Sc2ZrPdPt2 (C2/c) (+2% biaxial strain in the (001) plane) was studied in SevenNet-0 (machine-learned potential), where its volume equals 19.7 Å³/atom.
AlMo2 (P-3m1) was studied in PBEsol, where its volume equals 15.1 Å³/atom.
Co2Ru2YLaB4 (C222) (+1.5% [100] uniaxial strain) was studied in r²SCAN (remark: without LO-TO splitting), where its highest zone-center phonon equals 724 cm-1.
Within PBEsol, Mo2ZrB2 (I4/mmm) is found to have a volume of 12.7 Å³/atom.
AlBN2 (Pmn2_1) was studied in r²SCAN, where its volume equals 8.0 Å³/atom.
AlCu2AgS4 (I-42m) was studied in PET-OMat-S (machine-learned potential), where its bulk modulus equals 74 GPa.
Within PET-OMat-S (machine-learned potential), Mn3Pt2 (P4/mmm) (on the lattice of Mn3Ni2) (remark: doubtful: it relaxed to a cell whose proportions differ from the given one's by over 8%) is found to have a lowest optical phonon at the zone centre (negative if imaginary) of 61.59 cm⁻¹.
Mo2Ti (Cmme) was studied in HSE06 (remark: doubtful: it includes the strain energy of another functional's geometry), where its formation energy equals 0.03 eV/atom.